B11 TiAu (P4/nmm, No. 129), Rh_{Au} defect, 1 in 16 / TM (remark: doubtful: it includes the strain energy of another functional's geometry) / ΔE_sub: -0.07 eV